Simulation summary

gas-phase reaction SnCl3(hfac) → SnCl3 + hfac, hfac: hexafluoroacetylacetonato | a collision-limit estimate on PBE0-D3(BJ) (remark: not checked against measurements) | upper bound on log10(k∞/s⁻¹) at 200 °C -10.5 | upper bound on log10(k∞/s⁻¹) at 300 °C -5.0 | upper bound on log10(k∞/s⁻¹) at 400 °C -1.2
the gas-phase dissociative electron attachment e⁻ + RuCl2(CO) → RuCl2⁻ + CO | CCSD(T)//ωB97X-D3(BJ) (remark: not checked against measurements) | Eth (thermochemical, 0 K) -1.46 eV
amorphous multicomponent oxide with In, Ga and Zn cations in a mole ratio of 1:3:2, O atom (neighbours Ga at 1.91 Å (which has 4 O), In at 2.14 Å (5 O), In at 2.14 Å (5 O), Zn at 2.43 Å (4 O); 2.69 Å from the defect) at an O vacancy holding one H (charge -1; as H on metal; the missing O was bonded to 1 In and 2 Ga; nearest metals Ga at 1.5 Å, Ga at 1.7 Å, In at 2.7 Å, Zn at 3.1 Å and In at 3.5 Å) | LAK ΔSCF on r2SCAN geometries (remark: not checked against measurements; a learned potential made the glass; metals trap two of the electrons, and in HSE06 such forms are almost never as stable as charge +1; without the cell's charged background, about 0.2 eV higher per unit of positive charge) | O 1s XPS binding energy shift vs. the mean over O atoms in the defect-free film -0.63 eV
scission of SiF3N(CH3)2* into SiF2N(CH3)2* and F* on the (011) face of IrSi terminated by Si (axes b < a < c) | harmonic transition-state theory on r2SCAN+rVV10//rev-vdW-DF2 (remark: the same calculation in rev-vdW-DF2 missed its lab check on barriers; the saddle is mainly another motion than the bond's breaking) | log10 kf(200 °C) in s⁻¹ 10.5 | log10 kf(300 °C) in s⁻¹ 10.8 | log10 kf(400 °C) in s⁻¹ 11.0 | lg(k_rev/s⁻¹) at 300 °C, site-normalised, unit coverages -4.4 | log10 of the reactive uptake coefficient per gas-surface collision at T = 300 °C 0.0